Calculated properties

1. Au5Zn4Sn in P4/mmm: r2SCAN meta-GGA ħω_p 7.16 eV, rms electron group velocity at E_F 11.4 ×10⁵ m/s, ρλ 11.8 ×10⁻¹⁶ Ω m², plasma frequency along the direction where it is lowest 6.70 eV, ħω_p (max) 7.38 eV, product of bulk resistivity and mean free path (ρ_0λ) along the optimal axis 11.4 ×10⁻¹⁶ Ω m²
2. As4 Ca2 Ga1 Ni3 in P-4m2: r2SCAN meta-GGA ħω_p 3.16 eV, rms electron group velocity at E_F 3.80 ×10⁵ m/s, ρλ 20.7 ×10⁻¹⁶ Ω m², plasma frequency along the direction where it is lowest 2.00 eV, ħω_p (max) 3.60 eV, product of bulk resistivity and mean free path (ρ_0λ) along the optimal axis 16.5 ×10⁻¹⁶ Ω m²
3. I3 Pt1 Sr3 in P2_1/m: r2SCAN+rVV10 ħω_p 1.42 eV, rms electron group velocity at E_F 3.14 ×10⁵ m/s, ρλ 83.6 ×10⁻¹⁶ Ω m², plasma frequency along the direction where it is lowest 0.51 eV, ħω_p (max) 2.00 eV, product of bulk resistivity and mean free path (ρ_0λ) along the optimal axis 46.4 ×10⁻¹⁶ Ω m²
4. Bi1 Zr3 in P4/mmm: r2SCAN meta-GGA ħω_p 3.99 eV, rms electron group velocity at E_F 3.99 ×10⁵ m/s, ρλ 13.2 ×10⁻¹⁶ Ω m², plasma frequency along the direction where it is lowest 3.98 eV, ħω_p (max) 3.99 eV, product of bulk resistivity and mean free path (ρ_0λ) along the optimal axis 12.4 ×10⁻¹⁶ Ω m²
5. YCu4Ge2 in P42/mnm: r2SCAN meta-GGA ħω_p 4.00 eV, rms electron group velocity at E_F 5.13 ×10⁵ m/s, ρλ 16.9 ×10⁻¹⁶ Ω m², plasma frequency along the direction where it is lowest 3.28 eV, ħω_p (max) 5.14 eV, product of bulk resistivity and mean free path (ρ_0λ) along the optimal axis 10.9 ×10⁻¹⁶ Ω m²
6. Cu1 Ga3 Hf3 in C2/m: r2SCAN meta-GGA ħω_p 2.84 eV, rms electron group velocity at E_F 2.91 ×10⁵ m/s, ρλ 19.7 ×10⁻¹⁶ Ω m², plasma frequency along the direction where it is lowest 2.71 eV, ħω_p (max) 3.06 eV, product of bulk resistivity and mean free path (ρ_0λ) along the optimal axis 16.4 ×10⁻¹⁶ Ω m²
7. Cm in Fm-3m: r2SCAN meta-GGA ħω_p 3.92 eV, rms electron group velocity at E_F 4.20 ×10⁵ m/s, ρλ 14.1 ×10⁻¹⁶ Ω m²
8. Al5 La1 Zn2 in Immm: r2SCAN meta-GGA ħω_p 5.45 eV, rms electron group velocity at E_F 6.79 ×10⁵ m/s, ρλ 12.0 ×10⁻¹⁶ Ω m², plasma frequency along the direction where it is lowest 5.09 eV, ħω_p (max) 5.76 eV, product of bulk resistivity and mean free path (ρ_0λ) along the optimal axis 10.5 ×10⁻¹⁶ Ω m²
9. Cs3Cu2HgCl9 in P-3m1: r2SCAN+U+rVV10 ħω_p 2.15 eV, rms electron group velocity at E_F 4.28 ×10⁵ m/s, ρλ 46.6 ×10⁻¹⁶ Ω m², plasma frequency along the direction where it is lowest 2.02 eV, ħω_p (max) 2.21 eV, product of bulk resistivity and mean free path (ρ_0λ) along the optimal axis 44.3 ×10⁻¹⁶ Ω m²
10. NbRh2Pd2 in Cmcm: r2SCAN meta-GGA ħω_p 3.18 eV, rms electron group velocity at E_F 2.86 ×10⁵ m/s, ρλ 16.8 ×10⁻¹⁶ Ω m², plasma frequency along the direction where it is lowest 2.75 eV, ħω_p (max) 3.53 eV, product of bulk resistivity and mean free path (ρ_0λ) along the optimal axis 13.0 ×10⁻¹⁶ Ω m²
11. Ag1 Rh1 Sr2 in P4/mmm: r2SCAN meta-GGA ħω_p 3.45 eV, rms electron group velocity at E_F 6.52 ×10⁵ m/s, ρλ 28.7 ×10⁻¹⁶ Ω m², plasma frequency along the direction where it is lowest 3.35 eV, ħω_p (max) 3.64 eV, product of bulk resistivity and mean free path (ρ_0λ) along the optimal axis 27.9 ×10⁻¹⁶ Ω m²
12. Co1 Ga2 Zr2 in C2/m: r2SCAN meta-GGA ħω_p 1.93 eV, rms electron group velocity at E_F 2.02 ×10⁵ m/s, ρλ 29.8 ×10⁻¹⁶ Ω m², plasma frequency along the direction where it is lowest 1.56 eV, ħω_p (max) 2.39 eV, product of bulk resistivity and mean free path (ρ_0λ) along the optimal axis 20.5 ×10⁻¹⁶ Ω m²
13. Ni9 Zn2 Zr1 in P4/mmm: r2SCAN meta-GGA ħω_p 3.38 eV, rms electron group velocity at E_F 2.90 ×10⁵ m/s, ρλ 15.2 ×10⁻¹⁶ Ω m², plasma frequency along the direction where it is lowest 2.37 eV, ħω_p (max) 3.78 eV, product of bulk resistivity and mean free path (ρ_0λ) along the optimal axis 11.9 ×10⁻¹⁶ Ω m²
14. Cu5 Mg3 in P4/mmm: r2SCAN meta-GGA ħω_p 7.88 eV, rms electron group velocity at E_F 10.7 ×10⁵ m/s, ρλ 8.79 ×10⁻¹⁶ Ω m², plasma frequency along the direction where it is lowest 7.85 eV, ħω_p (max) 7.90 eV, product of bulk resistivity and mean free path (ρ_0λ) along the optimal axis 8.48 ×10⁻¹⁶ Ω m²
15. Al2 Au1 Ta1 in P4/mmm: r2SCAN meta-GGA ħω_p 4.82 eV, rms electron group velocity at E_F 6.70 ×10⁵ m/s, ρλ 16.4 ×10⁻¹⁶ Ω m², plasma frequency along the direction where it is lowest 4.55 eV, ħω_p (max) 5.32 eV, product of bulk resistivity and mean free path (ρ_0λ) along the optimal axis 11.8 ×10⁻¹⁶ Ω m²
16. Mo1 Pd1 Pt14 in P4/mmm: r2SCAN meta-GGA ħω_p 4.42 eV, rms electron group velocity at E_F 2.85 ×10⁵ m/s, ρλ 8.22 ×10⁻¹⁶ Ω m², plasma frequency along the direction where it is lowest 3.79 eV, ħω_p (max) 4.70 eV, product of bulk resistivity and mean free path (ρ_0λ) along the optimal axis 7.65 ×10⁻¹⁶ Ω m²